Simulation summary

At the r²SCAN level, tetragonal Mn4Fe2Ga3 (#139) (elements: metals) shows a lowest antisite pair formation energy of 0.05 eV.
At the r²SCAN level, monoclinic CaAu3Sn2 (#12) shows a lowest antisite pair formation energy of 0.35 eV.
At the r²SCAN level, monoclinic AgSbTe (#12) shows a lowest antisite pair formation energy of 0.63 eV.
At the r²SCAN level, CoAl2 (Fd-3m) shows a lowest antisite pair formation energy of 1.67 eV.
According to HSE06, ZnSnP14 (Pnma) has a lowest antisite pair formation energy of 1.95 eV.
According to r²SCAN, orthorhombic MgFeIr (#74) has a lowest antisite pair formation energy of 0.73 eV.
According to r2SCAN+rVV10, Y3In5S12 (P21/m) has a lowest antisite pair formation energy of 0.76 eV.
At the r²SCAN level, monoclinic Cu2ZrSe3 (#12) shows a lowest antisite pair formation energy of 1.59 eV.
At the r²SCAN level, CuGe2As3 (Cc) shows a lowest antisite pair formation energy of 0.79 eV.
At the r²SCAN level, B1 holmium monoantimonide shows a lowest antisite pair formation energy of 7.40 eV.
At the r²SCAN level, orthorhombic MgGa2SnN4 (#31) (elements: metals) shows a lowest antisite pair formation energy of 0.33 eV.
At the r²SCAN level, tetragonal Ac2SnTe (#141) shows a lowest antisite pair formation energy of 0.31 eV.